Simulation summary

Crystal & Symmetry & System & Method & Computed band gap [eV] \\
\hline
C12H6S6 & C2/c & on the lattice of C12H6Se6 & B3LYP & 2.3 \\
IrWO4 & Cmmm & -0.5% biaxial strain in the (100) plane & LDA & 0.0 \\